First-principles data

| Crystal | Case | Theory | Remark | Result |
|---|---|---|---|---|
| water-induced Ge–Si bond scission in aqueous GeH2(SiH3)-SiH3 (a molecular model of SiGe) | model with 3 extra explicit waters, reacting directly in pure water without forming an adduct | LC-ωPBE-D3(BJ)/SMD//B3LYP-D4 | this method missed its lab check; the change with temperature is unreliable; ωB97M-V's barriers for Ge and SiGe are far above those from measured etch rates | log10(k_Eyring/s⁻¹) per bond at 80 °C in pure water -18.8; log10(k_Eyring/s⁻¹) per bond at 160 °C in pure water -14.2 |
| two-HF pathway for In–O cleavage in the In(OH)2(H2O)-OIn(OH)2(H2O) model of In2O3 in aqueous solution | with 3 extra waters treated explicitly, 1 mol L⁻¹ preassembled etchant, metal first coordinates the incoming group | LC-ωPBE-D3(BJ)/SMD//B3LYP-D4 | this method missed its lab check; the change with temperature is unreliable; the metal has fewer neighbors than in many solids, so may react far more easily than its film; the metal may hold too few waters; ωB97M-V's barriers on metals are below measured ones; forms with a further bridge, which can be much lower, were left out | log10 of the reaction rate per bond in 1/s from the Eyring equation at 80 °C with the preassociated etchant complex at 1 M 7.2 |
| peracetic acid-mediated oxidation of the Ge–H bond of GeH(SiH3)F-H (a molecular model of SiGe) in water | 3 additional explicit water molecules, 1 M etchant, stepwise oxidation | PBE0-D3(BJ)/SMD//B3LYP-D4 | this method missed its lab check; the change with temperature is unreliable; B3LYP-D4 and ωB97M-V disagree, so the saddle may be misplaced; ωB97M-V's barriers for Ge and SiGe are far above those from measured etch rates | log10 of the per-bond transition state theory rate in s⁻¹ at 80 °C in 1 M etchant -3.5 |
| aqueous-phase rupture of the Si–O linkage in Si(OH)2F-OSi(OH)3, a cluster mimicking SiO2, by HF2⁻ in the presence of NH4⁺ | associative mechanism, 3 additional explicit waters, preformed etchant complex at 1 mol/L | PBE0-D3(BJ)/SMD//B3LYP-D4 | this method missed its lab check; the change with temperature is unreliable | log10 of the reaction rate per bond in 1/s from the Eyring equation at 80 °C with the preassociated etchant complex at 1 M 4.6 |
| aqueous Ga-P scission with OH⁻ as the etching species (Ga(OH)2(H2O)-PH2 cluster for GaP) | no further explicit waters, etchant at 1 mol/L, hydrolysis | ωB97M-V/C-PCM//B3LYP-D4 | this method missed its lab check; the change with temperature is unreliable; the metal has fewer neighbors than in many solids, so may react far more easily than its film; the metal may hold too few waters; with so few waters the separated reactants lie too high, so the etchant seems too reactive; ωB97M-V's barriers on metals are below measured ones | log10 of the per-bond transition state theory rate in s⁻¹ at 80 °C in 1 M etchant -1.7 |
| attack of H3PO4(aq) that breaks the Si–N bond of Si(NH2)(OH)2-NHSiH3 (a cluster representing silicon nitride) | associative pathway, 3 additional explicit waters, etchant concentration 1 mol/L | PBE0-D3(BJ)/SMD//B3LYP-D4 | this method missed its lab check; the change with temperature is unreliable; probably overstates the barrier, as another protonated group would leave first; ωB97M-V's Si-N barriers are far below those from measured etch rates | log10 of the per-bond transition state theory rate in s⁻¹ at 80 °C in 1 M etchant 8.3; log10 of the per-bond transition state theory rate in s⁻¹ at 160 °C in 1 M etchant 8.2 |
| the aqueous cleavage of the Si-Ge bond of SiH(GeH3)(OH)-GeH3 (a cluster model of SiGe) by OH⁻ | 3 further explicit waters, etchant at 1 mol/L, associative path | LC-ωPBE-D3(BJ)/SMD//B3LYP-D4 | this method missed its lab check; the change with temperature is unreliable; ωB97M-V's barriers for Ge and SiGe are far above those from measured etch rates | log10 of the per-bond transition state theory rate in s⁻¹ at 80 °C in 1 M etchant 4.4 |
| Si cluster model Si(SiH3)2F-H undergoing Si-H oxidation by peroxyacetic acid in water | 3 additional explicit water molecules, 1 M etchant, stepwise oxidation | ωB97M-V/C-PCM//B3LYP-D4 | this method missed its lab check; the change with temperature is unreliable | log10 of the per-bond transition state theory rate in s⁻¹ at 80 °C in 1 M etchant -4.0 |
| aqueous cleavage of the Si-H bond of Si(SiH3)(NH2)(OH)-H (a cluster model of silicon with nitrogen) by HF2⁻ | associative pathway, 3 additional explicit waters, etchant concentration 1 mol/L | DLPNO-CCSD(T)/CBS//B3LYP-D4 plus ωB97M-V/SMD solvation | this method missed its lab check; the change with temperature is unreliable; probably overstates the barrier, as another protonated group would leave first | log10 of the per-bond transition state theory rate in s⁻¹ at 80 °C in 1 M etchant 0.8 |
| the aqueous cleavage of the Si-C bond of Si(OH)3-CH=CH2 (a cluster model of a low-k film, as made or after a plasma) by OH⁻ | 3 further explicit waters, etchant at 1 mol/L, associative path | PBE0-D3(BJ)/SMD//B3LYP-D4 | this method missed its lab check; the change with temperature is unreliable; B3LYP-D4 and ωB97M-V disagree, so the saddle may be misplaced | log10 of the per-bond transition state theory rate in s⁻¹ at 80 °C in 1 M etchant -4.2 |
| aqueous cleavage of the Si-O bond of SiF-O at a corner of the cage Si4O6, whose other corners bear H (a cluster model of SiO2) by acid hydrolysis with H3O⁺ | associative pathway, 3 additional explicit waters, etchant concentration 1 mol/L | ωB97M-V/C-PCM//B3LYP-D4 | this method missed its lab check; the change with temperature is unreliable; probably too high, as the hydronium must stay beside the bond | log10 of the per-bond transition state theory rate in s⁻¹ at 80 °C in 1 M etchant 0.5; log10 of the per-bond transition state theory rate in s⁻¹ at 160 °C in 1 M etchant 0.9 |
| Si–Si cleavage step in silicon wet etching by aqueous HF2⁻ with NH4⁺ (cluster model Si(SiH3)F2-SiH3) | associative mechanism, 3 additional explicit waters, preformed etchant complex at 1 mol/L | r2SCAN-D4/SMD//B3LYP-D4 | this method missed its lab check; the change with temperature is unreliable; rough, as its top isn't a saddle; B3LYP-D4 and ωB97M-V disagree, so the saddle may be misplaced | log10 of the reaction rate per bond in 1/s from the Eyring equation at 80 °C with the preassociated etchant complex at 1 M 2.2 |
| the aqueous cleavage of the Si-H bond of Si(OSiH3)3-H (a cluster model of silicon's native oxide) by HF with HCl | 3 further explicit waters, etchant at 1 mol/L, its parts already together, associative path | ωB97M-V/C-PCM//B3LYP-D4 | this method missed its lab check; the change with temperature is unreliable | log10 of the reaction rate per bond in 1/s from the Eyring equation at 80 °C with the preassociated etchant complex at 1 M -2.4 |
| cleavage of the Al–O bond by aqueous Cl⁻ in the Al(OH)2(H2O)-OAl(OH)2(H2O) cluster model of Al2O3 | 3 extra explicit H2O, [etchant] = 1 M, incoming ligand coordinates to the metal first | PBE0-D3(BJ)/SMD//B3LYP-D4 | this method missed its lab check; the change with temperature is unreliable; the metal has fewer neighbors than in many solids, so may react far more easily than its film; the metal may hold too few waters; ωB97M-V's barriers on metals are below measured ones; forms with a further bridge, which can be much lower, were left out | log10 of the per-bond transition state theory rate in s⁻¹ at 80 °C in 1 M etchant 5.8 |
| aqueous cleavage of the Si-O bond of Si(OH)3-OAs(OH)2 (a cluster model of arsenic-doped oxide) by HF with H3O⁺ | associative mechanism, 3 additional explicit waters, preformed etchant complex at 1 mol/L | PBE0-D3(BJ)/SMD//B3LYP-D4 | this method missed its lab check; the change with temperature is unreliable | log10 of the reaction rate per bond in 1/s from the Eyring equation at 80 °C with the preassociated etchant complex at 1 M 3.5 |
| NH3 attack on cluster-modeled low-k organosilicate (Si(OSiH3)2(CH3)-OSiH3) in water with Si-O bond rupture | associative pathway, 3 additional explicit waters, etchant concentration 1 mol/L | PBE0-D3(BJ)/SMD//B3LYP-D4 | this method missed its lab check; the change with temperature is unreliable | log10 of the per-bond transition state theory rate in s⁻¹ at 80 °C in 1 M etchant -8.5 |
| aqueous cleavage of the Si-O bond of Si(OPO(OH)2)(OSiH3)2-OSiH3 (a cluster model of SiO2) by HF2⁻ | associative pathway, 3 additional explicit waters, etchant concentration 1 mol/L | PBE0-D3(BJ)/SMD//B3LYP-D4 | this method missed its lab check; the change with temperature is unreliable | log10 of the per-bond transition state theory rate in s⁻¹ at 80 °C in 1 M etchant 7.4 |
| HF attack on a TaO(OH)2-OTaO(OH)2 cluster representing Ta2O5 with Ta–O bond rupture in aqueous medium | 3 extra explicit H2O, [etchant] = 1 M, incoming ligand coordinates to the metal first | ωB97M-V/C-PCM//B3LYP-D4 | this method missed its lab check; the change with temperature is unreliable; the metal has fewer neighbors than in many solids, so may react far more easily than its film; the metal may hold too few waters; ωB97M-V's barriers on metals are below measured ones; forms with a further bridge, which can be much lower, were left out | log10 of the per-bond transition state theory rate in s⁻¹ at 80 °C in 1 M etchant -5.5 |
| the aqueous oxidation of the Si-Si bond of Si(SiH3)(CH3)(OH)-SiH3 (a cluster model of silicon with carbon) by peracetic acid | 3 further explicit waters, etchant at 1 mol/L, multistep oxidation | LC-ωPBE-D3(BJ)/SMD//B3LYP-D4 | this method missed its lab check; the change with temperature is unreliable | log10 of the per-bond transition state theory rate in s⁻¹ at 80 °C in 1 M etchant -4.4 |
| Si–Si scission by OH⁻(aq) at SiF2-Si in a Si(100) cluster model (edge site, H-terminated Si10 cage) | associative pathway, 3 additional explicit waters, etchant concentration 1 mol/L | ωB97M-V/C-PCM//B3LYP-D4 | this method missed its lab check; the change with temperature is unreliable; rough, as its top isn't a saddle | log10 of the per-bond transition state theory rate in s⁻¹ at 80 °C in 1 M etchant 4.8 |
| aqueous cleavage of the Si-O bond of Si(CH3)3-OSi(CH3)2(OSi(CH3)3) by acid hydrolysis with H3O⁺ | 3 extra explicit H2O, [etchant] = 1 M, direct route, no adduct | r2SCAN-D4/SMD//B3LYP-D4 | this method missed its lab check; the change with temperature is unreliable; probably too high, as the hydronium must stay beside the bond | log10 of the per-bond transition state theory rate in s⁻¹ at 80 °C in 1 M etchant -2.5; log10 of the per-bond transition state theory rate in s⁻¹ at 160 °C in 1 M etchant -1.1 |
| OH⁻ attack in water that cleaves the Si–O bond of SiF3-OGe(OH)3 (a molecular model of SiGe oxide) | associative pathway, 3 additional explicit waters, etchant concentration 1 mol/L | ωB97M-V/C-PCM//B3LYP-D4 | this method missed its lab check; the change with temperature is unreliable | log10 of the per-bond transition state theory rate in s⁻¹ at 80 °C in 1 M etchant 2.3 |
| aqueous cleavage of the Si-Si bond of Si(OH)-Si at a corner of a ten-atom cage cut from silicon and capped with H, as on a (111) face (a cluster model of silicon) by HF | associative pathway, 3 additional explicit waters, etchant concentration 1 mol/L | r2SCAN-D4/SMD//B3LYP-D4 | this method missed its lab check; the change with temperature is unreliable; rough, as its top isn't a saddle | log10 of the per-bond transition state theory rate in s⁻¹ at 80 °C in 1 M etchant -1.4 |
| the aqueous oxidation of the Ge-Si bond of GeH2(SiH3)-SiH3 (a cluster model of SiGe) by H2O2 with HCl | 3 further explicit waters, etchant at 1 mol/L, its parts already together, one-step oxidation | LC-ωPBE-D3(BJ)/SMD//B3LYP-D4 | this method missed its lab check; the change with temperature is unreliable; ωB97M-V's barriers for Ge and SiGe are far above those from measured etch rates | log10 of the reaction rate per bond in 1/s from the Eyring equation at 80 °C with the preassociated etchant complex at 1 M -12.7 |